| Compound | Functional | Remark | E_step − E_terrace (adatom at the lower step edge) [eV] |
|---|---|---|---|
| single cobalt adatom at an A-type step, with its square microfacet, on Pd(111) | DFT-PBEsol | the adatom is metastable, as it's lower once it enters or rearranges the surface | -1.013 |